Cd2Zn5Te7 (R3m), +1% equibiaxial strain in (0001) by HSE06 => theoretical band gap 1.8 eV
Sr2BiI (R-3m) by CAM-B3LYP => theoretical band gap 4.1 eV
Cu5SnSi (P4/mmm), under uniaxial strain of -2% in the [110] direction by r2SCAN => theoretical band gap 0.0 eV
Ga2Al2Se3S (P3m1), at 1 GPa by HSE06@PBE => theoretical band gap 1.6 eV
Si2CN4 (Aea2), under uniaxial strain of -1% in the [010] direction by r2SCAN => theoretical band gap 4.9 eV
ZnSe (P63/mmc) by PBEsol+SOC => theoretical band gap 0.0 eV [lab value: ZnSe (zincblende, F-43m): band gap 2.67 eV]
La3IrNi2Pb3 (P-62m) by r2SCAN => theoretical band gap 0.0 eV
aluminum arsenate (C2221) by HLE16 => theoretical band gap 4.9 eV
CdAuSb (P63mc), at the lattice parameters of MgAuSb by HSE03 => theoretical band gap 0.0 eV
Co3Pt4Cu5 (P3m1), under uniaxial strain of +0.75% in the [11-20] direction by HSE06 => theoretical band gap 0.0 eV
NaZnBiSb (I4/mmm) by HSE06 => theoretical band gap 0.0 eV
ScPb2TaO6 (P21/c), at 6 GPa by HSE06 => theoretical band gap 3.7 eV